Simulation summary

MACE-MPA-0 (machine-learned potential) gives HfTiNiSi3 in #38 a heat of formation of -0.5 eV per atom.
r2SCAN predicts that the (010) surface of PtCu2Al in C2/m (5.5 Å film) has a work function φ of 4.5 eV.
vdW-DF-C09 gives CaLaCo4P4 in P4/mmm a computed band gap of 0.0 eV.
PBEsol predicts that the RuCo2CuAl4 (100) surface in #139 (film thickness 7.9 Å) has a computed band gap of 0.0 eV.
HSE06 gives a slab model of the (100) surface of YIr2P2 (about 8 Å thick, orientation given in the ordered crystal's axes, with rhodium in place of the outermost iridium) a work function φ of 4.2 eV.
PET-OMAD-S (machine-learned potential) gives InGaAl4Sb6 in #8 a Hill-averaged shear modulus GH of 27.39 GPa, a Hill-averaged Young's modulus of 69.46 GPa, an isotropic Poisson ratio (VRH) of 0.268, an empirically estimated Vickers hardness of 4.136 GPa, a longitudinal acoustic velocity (polycrystalline average) of 4.269 km/s and a transverse acoustic velocity vT in polycrystalline form of 2.404 km/s.
PBEsol+D3(BJ) predicts that Hg_Ga (site 2 of 2) in CaGa4O7 in #15 (substituted fraction x = 1/8) (remark: doubtful: it includes the strain energy of another functional's geometry) has a ΔE_sub of 6.1 eV.
LDA gives an atomically thin sheet of CoI3 in #148 (1 layer thick) a computed band gap of 0.7 eV.
WC gives the (10-10) surface of Sc4Ru3Ga in R-3m (3.9 Å film) a work function φ of 2.6 eV.
AM05 predicts that YLuGe2O7 in C2 has a volume of 14 Å3/atom.
PBEsol predicts that the (10-10) surface of FeCo3 in P-3m1 (6.4 Å film) has a magnetization M of 1.9 Bohr magnetons per atom.
SevenNet-l3i5 (machine-learned potential) gives Pd_In^{0} (14-fold site) in CaPd6In6 in #12 (26-atom supercell, referenced to the pure elements) a formation energy E_f of 0.2 eV.
r2SCAN+D3(BJ)-ATM predicts that Cu_Zn in Zn2SiO5 in #8 (substituted fraction x = 1/8) (remark: doubtful) has a computed max. energy gap near EF of 1.984 eV.
PBEsol predicts that the NbFeIrAl (110) surface in #216 (film thickness 8.6 Å) (remark: doubtful) has a work function φ of 4.6 eV.
HSE06 predicts that Bi_Zr in Hf3Zr2CN4 in #139 (substituted fraction x = 1/10) (remark: doubtful) has a density of electronic states g(E) within roughly 0.4 eV on either side of the Fermi level of 0.219 states/eV per atom.
PBEsol predicts that the (010) surface of ScHfGe4 in Amm2 (3.8 Å film) has a surface energy σ of 1.6 J/m^2.
PBEsol gives V_Sc^{0} (next to 3 Co, 4 Pd, 6 Sc and 1 Zn) in Sc4CoPd2Zn in #166 (32-atom supercell, referenced to the pure elements) a formation energy E_f of 1.5 eV.
PBEsol gives V_La^{0} (next to 3 N and 3 O) in La6CN2O3 in #12 (supercell of 36 atoms) a density of electronic states g(E) within roughly 0.4 eV on either side of the Fermi level of 0.206 states/eV per atom.
PBEsol predicts that Ge_P (next to 2 Nb and 4 Ta) in TaNbAsP in #1 (substituted fraction x = 1/12) has a ΔE_sub of 1.7 eV.
mBEEF gives a neutral La vacancy in LaAuCu4 in F-43m (24-atom cell, from the pure elements) (remark: doubtful: it includes the strain energy of another functional's geometry) a formation energy E_f of 3.4 eV.
HSE12 predicts that the (11-20) surface of RhPtCu2 in R3m (6.6 Å film) (remark: doubtful: it includes the strain energy of another functional's geometry) has a surface energy σ of 1.9 J/m^2.
LDA gives the Ga2Sn2Bi (101) surface in #139 (film thickness 7.5 Å) a work function φ of 4.2 eV.
PBEsol predicts that Al_B (6-fold site) in Ru2B3 in #194 (substituted fraction x = 1/24) has a ΔE_sub of 1.7 eV.
r2SCAN gives the (100) surface of CaCo2Si2 in I4/mmm (7.7 Å film) a surface energy σ of 2.0 J/m^2.
SevenNet-0 (machine-learned potential) gives CsKRhF6 in #156 (remark: doubtful: it relaxed to a cell whose proportions differ from the given one's by over 8%) a transverse acoustic velocity vT in polycrystalline form of 1.151 km/s and a ΘD (elastic) of 144.1 K.
PBEsol predicts that Ge_Si in Ca2Pd6Si in #166 (substituted fraction x = 1/4) has a density of electronic states g(E) within roughly 0.4 eV on either side of the Fermi level of 0.234 states/eV per atom.
PBEsol gives Mn_Lu in fergusonite lutetium niobate (substituted fraction x = 1/4) (remark: doubtful) a computed max. energy gap near EF of 0.842 eV.
r2SCAN gives the VCrFeSi (110) surface in #216 (film thickness 6.0 Å) (remark: doubtful) a work function φ of 4.5 eV.
PET-OMat-S (machine-learned potential) gives CdBiSb in #156 a volume of 31 Å3/atom.
GFN1-xTB (tight binding) predicts that V_Ge^{0} (site 1 of 5) in Ge5Si5C2 in #1 (supercell of 48 atoms) has a density of electronic states g(E) within roughly 0.4 eV on either side of the Fermi level of 0.185 states/eV per atom.
HISS+SOC gives AuRhO2 in #194 a computed direct gap Eg,dir of 2.995 eV.
PET-OMat-S (machine-learned potential) gives Ba_Sr in KSr2Nb3O9 in #164 (substituted fraction x = 1/4) a ΔE_sub of 0.1 eV.